Calculated properties

1. Ca3GeN3 (R-3): DFT (r2SCAN) mean Bader charge (Ca) 1.45 e, mean Bader charge (Ge) 1.28 e, mean Bader charge (N) -1.88 e
2. orthorhombic CaIr$_2$Ga$_5$ intermetallic (Immm, orthorhombic): DFT (r2SCAN) mean Bader charge (Ca) 1.43 e, mean Bader charge (Ir) -1.47 e, mean Bader charge (Ga) 0.30 e
3. orthorhombic Mg$_2$MnAl$_3$ intermetallic (Cmcm, orthorhombic): DFT (r2SCAN) mean Bader charge (Mg) 1.54 e, mean Bader charge (Mn) -1.21 e, mean Bader charge (Al) -0.63 e
4. monoclinic Y$_3$FeSn$_3$ intermetallic (C2/m, monoclinic): DFT (r2SCAN) mean Bader charge (Y) 1.56 e, mean Bader charge (Fe) -0.32 e, mean Bader charge (Sn) -1.45 e
5. tetragonal strontium palladium oxide (Sr$_2$PdO$_4$) (I4/mmm, tetragonal): DFT (r2SCAN) mean Bader charge (Sr) 1.60 e, mean Bader charge (Pd) 1.50 e, mean Bader charge (O) -1.18 e
6. cubic AgPF$_6$ (Fm$\bar{3}$m, cubic): DFT (r2SCAN) mean Bader charge (Ag) 0.91 e, mean Bader charge (P) 4.00 e, mean Bader charge (F) -0.82 e
7. triclinic C$_9$H$_{11}$BO$_4$ (P$\bar{1}$, triclinic): r²SCAN+rVV10 mean Bader charge (C) 0.19 e, mean Bader charge (H) 0.11 e, mean Bader charge (B) 2.29 e, mean Bader charge (O) -1.28 e
8. cubic strontium iron rhodium oxide (Sr$_2$FeRhO$_6$) (Fm$\bar{3}$m, cubic): r²SCAN+U mean Bader charge (Sr) 1.64 e, mean Bader charge (Fe) 1.93 e, mean Bader charge (Rh) 1.82 e, mean Bader charge (O) -1.17 e